DFT-PBEsol predicts that Th2Al5Pt (space group Amm2) has a near-Fermi-level density of states (DOS, window half-width ≈ 0.4 eV) of 0.500 states/eV per atom, a G_Hill of 33.71 GPa, a Young's modulus (Voigt–Reuss–Hill average) of 91.06 GPa, a frequency of the highest optical mode at Γ in the computed cell of 344.5 cm^-1, a ν_VRH of 0.351 and a longitudinal sound velocity vl (polycrystalline) of 4.258 km/s.
DFT-PBE gives the S_{N} defect in W3GaN (space group Pm-3m, no. 221) (14.3% S-doped) a near-Fermi-level density of states (DOS, window half-width ≈ 0.4 eV) of 0.445 states/eV per atom.
DFT (LDA) predicts that CoNiSi4 (space group Pmmn, no. 59) has a near-Fermi-level density of states (DOS, window half-width ≈ 0.4 eV) of 0.193 states/eV per atom.
GFN1-xTB (tight binding) predicts that the neutral S_{Se} defect in NbMoS2Se2 (space group P-6m2, no. 187) (24-atom simulation cell) (remark: doubtful: it relaxed to a cell whose proportions differ from the given one's by over 8%) has a near-Fermi-level density of states (DOS, window half-width ≈ 0.4 eV) of 0.637 states/eV per atom.
DFT-PBE gives the neutral V_{Sn} defect (site 1 of 3) in GeSiCSn (space group P3m1, no. 156) (36-atom simulation cell) a near-Fermi-level density of states (DOS, window half-width ≈ 0.4 eV) of 0.239 states/eV per atom.
PBE+D3(BJ) gives WHfMoReSe8 (space group Pmm2) a near-Fermi-level density of states (DOS, window half-width ≈ 0.4 eV) of 0.436 states/eV per atom, an electron spin polarization in an energy window around EF of 3.04 % and an alloy formation enthalpy from the Pmm2 parent compounds WMo2ReSe8 and WHf2ReSe8 of 39.36 meV atom⁻¹.
DFT-PBEsol predicts that Ti2CSn MAX phase ((0001) biaxial strain ε∥ = +1.6%, ordered-cell indexing) has a near-Fermi-level density of states (DOS, window half-width ≈ 0.4 eV) of 0.479 states/eV per atom.
DFT-PBEsol gives TaN (space group P-3m1) (under -1.5% of biaxial strain in the (0001) plane) a near-Fermi-level density of states (DOS, window half-width ≈ 0.4 eV) of 0.228 states/eV per atom.
r2SCAN+rVV10 predicts that the CoAs (010) surface (space group Pnma, no. 62) (film thickness 5.2 Å) (remark: doubtful) has a near-Fermi-level density of states (DOS, window half-width ≈ 0.4 eV) of 0.607 states/eV per atom, an electron spin polarization in an energy window around EF of -27.29 % and a maximum local spin moment of 1.124 Bohr magnetons.
DFT-PBEsol gives the W_{Ti} defect in C49-TiSi2 (10% W-doped) a near-Fermi-level density of states (DOS, window half-width ≈ 0.4 eV) of 0.333 states/eV per atom.
DFT-PBEsol gives rock-salt YAs (space group Fm-3m) a near-Fermi-level density of states (DOS, window half-width ≈ 0.4 eV) of 0.119 states/eV per atom.
DFT (LDA) gives the neutral Si_{Ti} defect in TiTaSi4 (space group Amm2, no. 38) (30-atom simulation cell) a near-Fermi-level density of states (DOS, window half-width ≈ 0.4 eV) of 0.368 states/eV per atom.
DFT-PBEsol predicts that the Al_{Fe} defect in FeNiAs4 (space group R-3m, no. 166) (on 1 of 4 sublattice sites) has a near-Fermi-level density of states (DOS, window half-width ≈ 0.4 eV) of 0.504 states/eV per atom.
DFT (r2SCAN) gives a neutral Fe vacancy in FeNiB2 (space group I-4m2) (32-atom cell) a near-Fermi-level density of states (DOS, window half-width ≈ 0.4 eV) of 0.394 states/eV per atom, an electron spin polarization in an energy window around EF of 1.90 %, a net magnetic moment of the simulation cell (spin only) of 9.053 Bohr magnetons and a maximum local spin moment of 1.482 Bohr magnetons.
DFT (LDA) gives the neutral Cs_{Ba} defect in CsBaSb4 (space group Pm, no. 6) (36-atom simulation cell) a near-Fermi-level density of states (DOS, window half-width ≈ 0.4 eV) of 0.398 states/eV per atom.
DFT-PBE gives the neutral N_{C} defect in TiHfCN (space group P4/mmm, no. 123) ((001) biaxial strain ε = -1% (indexed on the ordered crystal's axes), 32 atoms per cell) a near-Fermi-level density of states (DOS, window half-width ≈ 0.4 eV) of 0.284 states/eV per atom.